Ti2RuCoSb2 in R3m, on the lattice of Ti2FeCoSb2 by BEEF-vdW → average DOS within approximately ±0.2 eV of the Fermi level 0.965 states/eV per atom
Hf2PdNi3Al2 in P3m1, -1.5% uniaxial strain along [11-20] by r²SCAN → average DOS within approximately ±0.2 eV of the Fermi level 0.553 states/eV per atom, strain energy per atom 1.872 meV/atom, uniaxial stress (tension positive) -2.699 GPa
Zr4PbC2Se in P-6m2 by r²SCAN → average DOS within approximately ±0.2 eV of the Fermi level 0.333 states/eV per atom, arithmetic mean of the Voigt and Reuss shear moduli 89.42 GPa, polycrystalline Young's modulus (Hill) 220.5 GPa, C11 255.6 GPa, C12 78.32 GPa, C13 79.44 GPa
Cd3In in Pm-3m, +2.4% biaxial strain in the (001) plane by HSE → average DOS within approximately ±0.2 eV of the Fermi level 0.304 states/eV per atom, average electron speed at the Fermi level 15.86 10⁵ m/s